Rb2TeO2F4 (I4/m), -1.5% uniaxial strain along [100] by HSE -> average volume per atom 20 Å³ per atom
MoKRbCl4Br2 (C2), +2.4% uniaxial strain along [001], other dimensions held by HISS -> highest spin moment of any atom 1.572 μ_B